compound & symmetry & system & theory & remark & Arrhenius activation energy of the b-axis net-transport diffusion coefficient (not the tracer one) of Rh at 300 °C [eV] & base-10 logarithm of the net-transport diffusion coefficient of rhodium along [010], as distinct from its tracer value, in cm²/s at 100 °C & base-10 logarithm of the net-transport diffusion coefficient of rhodium along [010], as distinct from its tracer value, in cm²/s at 300 °C & base-10 logarithm of the net-transport diffusion coefficient of rhodium along [010], as distinct from its tracer value, in cm²/s at 400 °C & pre-exponential factor of the net-transport (non-tracer) diffusion coefficient of Rh along the b axis [cm²/s] & b-axis diffusion activation volume of Rh for net transport, not tracer diffusion [atomic volumes] \\
\hline
RhSi & Pnma & stoichiometric crystal & r2SCAN + transition-state theory with r2SCAN vibrations & this method missed its lab check on diffusion in compounds; a lower path may exist & 4.21 & -56.4 & -36.6 & -31.1 & 2 & 0.34 \\